DFT results

## CHCHCHCHCHCH adsorbed on Mo(110)
RPBE//rev-vdW-DF2 results
remark: the same calculation in rev-vdW-DF2 missed its lab check
formation energy relative to CH4(g) and H2(g): 5.98 eV

## CHCCHC(C)CHC adsorbed on Ru(10-11)
rev-vdW-DF2 results
remark: this method missed its lab check
formation energy relative to CH4(g) and H2(g): 6.11 eV

## F occupying the oxygen site in a-InGaZnO4, O site, original bond lengths 1.83 Å (Ga), 1.93 Å (Zn), 1.96 Å (Zn), Fermi energy at the CBM, relative to ½F2 and ½O2
r2SCAN meta-GGA results
remark: a learned potential made the glass; not checked against measurements; one site in one model
energy required to form the defect in charge state +1: -1.03 eV